Computed values

* Zn-Ti co-doped h-BN-like GaN (16.7% Zn, 16.7% Ti of cation sites), constrained to be planar, epitaxially strained to the (0001) plane of the wurtzite phase at -2% biaxial strain, single Ga$_{32}$Zn$_8$Ti$_8$N$_{48}$ SQS: r2SCAN+rVV10 average Bader charge of Ga 1.68 e, average Bader charge of Zn 1.11 e, average Bader charge of Ti 2.04 e, average Bader charge of N -1.64 e
* layered hexagonal (held flat) GaN with Gd on 33.3% of the cation sites, clamped to the wurtzite phase's (0001) plane at -3% biaxial strain, one quasi-random Ga32Gd16N48 cell: r2SCAN+rVV10 average Bader charge of Ga 1.56 e, average Bader charge of Gd 1.92 e, average Bader charge of N -1.68 e